First-principles data

Task: estimate the HSE06 result for barium strontium tin sulfide (Ba2Sr2SnS5) (P1) (ordered, space group P1, 50% unlike pairs).
Answer: calculated band gap 2.4 eV

Q: What does PBEsol give for Hf3NbCN3 (Amm2) (-1.5% biaxial strain in the (001) plane, other dimensions held)?
A: The calculated band gap is 0.0 eV.

Q: What does HSE06 give for zirconium cobalt ruthenium silicide (Zr2CoRuSi2) (C2/m)?
A: The calculated band gap is 0.0 eV.

Q: What does HSE03 give for O3-LiCrO2 (-0.8% [0001] uniaxial strain) (remark: not the ground state)?
A: The calculated band gap is 3.8 eV.

Task: estimate the r2SCAN result for magnesium copper zinc silicide (MgCu2Zn3Si2) (P3m1).
Answer: calculated band gap 0.0 eV

Task: estimate the HSE06 result for Ca2SmIr intermetallic (Cmcm).
Answer: calculated band gap 0.0 eV

Q: What does PBEsol+DMFT give for Fe5Al6 intermetallic (Immm) (-1% isotropic strain within the (010) plane)?
A: The calculated band gap is 0.0 eV.

Task: estimate the PBEsol result for CdSiN2 (I-42d) (+2.4% isotropic strain within the (001) plane).
Answer: calculated band gap 1.8 eV

Q: What does PBEsol give for AlIn3Ge4O14 (R-3m)?
A: The calculated band gap is 1.5 eV.

Task: estimate the LDA result for palladium copper boride (Pd6Cu2B) (Fm-3m) (using the Pd6Ag2B cell parameters).
Answer: calculated band gap 0.0 eV

Q: What does r²SCAN+D3(BJ) give for C10H4Cl4N2O2 (C2/c) (external pressure of 6 GPa)?
A: The calculated band gap is 2.4 eV.

Task: estimate the r2SCAN result for Y8ON (C2).
Answer: calculated band gap 0.0 eV